Simulation summary

At the PBEsol+SOC + Landauer transport level, sulfur at the symmetric [1-10] tilt boundary Σ3 (112) of fcc iridium (Ir-site substitution, solute areal density 1.38 nm⁻²) (remark: the same calculation in r2SCAN missed its lab check on pure metals' clean boundaries; may not be converged) shows a ΔγGB (specific resistance change from the clean GB) of 0.047 fΩ m², a RA product of 0.648 fΩ m², a 1 − T̄ (T̄ = mean electron transmission probability) of 55.2 % and a specific Landauer conductance (per unit area) of 0.8513 ×10¹⁵ S/m².